Simulation summary

SiO2(101) surface in the α-cristobalite phase with a silanol number of 4.9 OH/nm² (single silanols), etch step (*O)3SiCl + H2O(g) → (*O)2SiCl(OH) + *OH (H2O breaking the Si-O back bond), 1.63 nm² cell / rev-vdW-DF2//r2SCAN+rVV10 (remark: not checked against measurements) / reactant adsorption energy (negative if bound) -0.70 eV
bixbyite diindium trioxide, vanadium incorporated on the In sublattice, charge 0, spin 1, on the In site with 6 O at a mean 2.19 Å, about C2 symmetry, nucleus: In with 6 O at 2.13 to 2.24 Å, 3.82 Å from the atom with the most spin, mean of 2 alike / r2SCAN on HSE06 geometries (remark: the isotropic part lacks core polarization) / isotropic hyperfine coupling constant a_iso for ¹¹⁵In 19.7 MHz / axial hyperfine parameter b for indium-115 (with A∥ = a + 2b) 0.59 MHz
Rh atom inserted into amorphous Nb2O5, charge -1, Fermi level at mid-gap, mean over cells' lowest sites / DD-PBE0 on r2SCAN geometries (remark: not checked against measurements; a learned potential made the glass; the glass settled further in some cells) / E_sol (ref. free Rh atom) -1.37 eV
fluorine-on-oxygen substitutional defect in amorphous indium-gallium-zinc oxide (In:Ga:Zn molar ratio of 5:1:6), at an O site originally bonded to Zn at 2.02 Å, Zn at 2.03 Å, In at 2.17 Å, In at 2.19 Å / HSE06 (relaxed in HSE06) (remark: a learned potential made the glass; not checked against measurements; one site in one model) / Fermi level, counted upwards from the conduction band minimum, at which the ion takes two electrons and parts into a neutral O vacancy and a distant ion (charge +1) 0.85 eV